SnGe4Se5 (space group Cm), -3% biaxial strain in the (001) plane by PBEsol → cell volume per atom 22.3 Å³/atom